{"compound": "Al4Hf2ZrC6", "space_group": "R3m, #160", "system": "B_C (site 2 of 6), site fraction 1/24", "method": "PET-MAD-S 1.6 (machine-learned potential)", "substitution energy [eV]": 2.51}
{"compound": "Ca2Ni4ZnP3", "space_group": "P-4m2, #115", "system": "neutral C_i, pure-element reservoirs, 30-atom supercell", "method": "DFT-LDA", "remark": "doubtful: it includes the strain energy of another functional's geometry", "formation energy E_f [eV]": 1.94}
{"compound": "TbCo2B2", "space_group": "I4/mmm", "method": "DFT (r2SCAN)", "remark": "not the ground state", "magnetic moment [Bohr magnetons per atom]": 1.22}
{"compound": "anti-CdI2-type Ti2O", "space_group": "P-3m1", "system": "N substituting for O, 11.1% N", "method": "hybrid DFT (HSE06)", "DOS within ~0.4 eV of E_F [states/eV per atom]": 0.237}